At the SevenNet-0 (machine-learned potential) level, W₃Ru₈Al [R3m] shows an atomic volume of 15.3 A^3/atom. At the SevenNet-l3i5 (machine-learned potential) level, MoCoNiSi6 [I4mm] shows a bulk modulus B0 of 171 GPa. At the PBEsol+U level, CdInAlO₄ [R3m] shows an atomic volume of 12.2 A^3/atom. At the revPBE level, MgLu2C2 [P-3m1] shows an E_form of -0.04 eV atom⁻¹. At the MEAM (force field) level, MnFeNi6 [P4/mmm] (-2.25% biaxial strain in the (110) plane) shows a ΔE vs. the undeformed cell of 12.09 meV/atom and a direction-averaged in-plane stress σip (positive for tension) of -7.780 GPa. According to DFT (PBE), Ta₂S₅ [C2/m] has a G_Hill of 13.36 GPa, a polycrystalline Young's modulus (Hill) of 34.60 GPa, a ν_VRH of 0.295, a speed of sound (longitudinal, polycrystalline) of 3.395 km s⁻¹, a vt (polycrystal) of 1.831 km s⁻¹ and an elastic Debye temperature θD of 193.5 K. At the GFN1-xTB (tight binding) level, W₃MoSe₈ [Pmm2] (+3% uniaxial strain along [010]) shows an atomic volume of 19.6 A^3/atom. According to HSE06 hybrid DFT, a freestanding sheet of W₂Te₃S (remark: doubtful) has a VBM depth below vacuum of 5.40 eV.